Within PBEsol, InTlBi2 in P3m1 is found to have a density of states within about 0.2 eV of the Fermi energy of 0.117 states/eV per atom.

A sheet of Hf2Ti2S4TeSe3 (+1.5% uniaxial strain along a shortest lattice vector) was studied in HSE06, where its calculated E_gap equals 0.73 eV.